We ran PET-OMat-S+D3(BJ) (machine-learned potential) on ordered Mg0.5Hg0.5Te (No. 115) (+0.5% biaxial strain in the (001) plane) and found that its min. optical phonon freq. at Γ (imag. as negative) is 25.12 cm^-1. We ran BEEF-vdW on TiFePt2 (No. 69) and found that its net magnetization is 0.61 μ_B/atom. We ran r²SCAN on CaSbO2Cl (P21/m) (-2% biaxial strain in the (001) plane) and found that its unit cell dimension a is 6.323 angstrom, its lattice constant b is 3.941 angstrom, its unit-cell parameter c is 7.737 angstrom, its volumetric mass density is 4.087 g/cm^3, its mean distance to the closest neighbouring atom is 2.211 angstrom and its distance from oxygen to the closest atom in its first coordination shell is 1.965 angstrom. When Co2SiGe2 (No. 164) is calculated with SevenNet-l3i5 (machine-learned potential), the elastic stiffness coefficient c44 is 31.72 GPa, the VRH Poisson's ratio is 0.385, the longitudinal sound velocity vl (polycrystalline) is 5.083 km/s, the vt (polycrystal) is 2.195 km/s and the θD^el is 311.9 K.